{"compound": "Ge(100)-(2×1):H,OH (one of each per dimer, OH at the same end of every dimer in a row)", "system": "band of the Hf-N stretch of N bonded to two C and Hf (mixed with the skeletal bend at CH2 bonded to C and N; the 3rd highest in wavenumber of 3 such; one mode per cell) at the reacting site after the step O-H* + Hf(NEtMe)4 → O-Hf(NEtMe)3* + HNEtMe, simulation cell of 1.3 nm²", "method": "r2SCAN+rVV10", "remark": "not checked against measurements; this method's intensities are noisy on Si and Ge, and weak ones by twofold or more; the product may have lower forms", "infrared band strength per cell for out-of-plane polarisation [km/mol]": 0.1}